PBEsol run on NiLiC2O6 in R-3 finished: volume = 8.7 Å³/atom
PBEsol run on Ta2Ag3 in I4/mmm finished: lowest optical phonon at the zone centre (negative if imaginary) = 68.18 cm⁻¹